DFT results

- Pt3Ti3Ge2Si (P3m1), biaxially strained by +0.5% in the (0001) plane: PET-OMat-S (machine-learned potential) strain-induced change in total energy 0.799 meV per atom, average in-plane stress (tensile positive) 1.437 GPa
- TaYSe4 (C2/c): SevenNet-l3i5 (machine-learned potential) ΔEf -1.09 eV atom⁻¹
- Ba2Al4AsP3 (P21), -1.5% uniaxial strain along [100]: DFT (PBE) cell volume per atom 25.0 Å³ per atom
- Ga2SeS (R3m): GW (G0W0@PBE) calculated smallest direct gap 2.121 eV